First-principles data

| Formula | Space group | Case | expt. | Theory | Result |
|---|---|---|---|---|---|
| PtGeSb2Te5 | P3m1 | neutral Ge vacancy, 36 atoms per supercell | - | rev-vdW-DF2 | average outward breathing displacement of the defect's nearest neighbours -0.039 Å; greatest distance moved by any host atom 0.396 Å |
| Nb | - | - | bulk modulus = 170.2 GPa (bcc) | DFT-LDA | K_0 195 GPa |